- rhombohedral Mg$_2$SbI (space group R-3m, rhombohedral): r2SCAN+rVV10 m$_h$* along the heaviest direction 14.93 m0, splitting between the top two valence bands at the VBM 0.00 eV, smallest splitting between the lowest and next conduction bands near the conduction band minimum 2.08 eV, minimum splitting between the top two valence bands near the VBM 0.00 eV, limited density-of-states mass m$_{de}$ for electrons 0.51 m0